| Crystal | Symmetry | Functional | Largest spin moment on one atom [μB] | Largest orbital moment on one atom, in size [μB] |
|---|---|---|---|---|
| PrSCl | P4/nmm, tetragonal | LDA+U+SOC | 1.835 | 2.026 |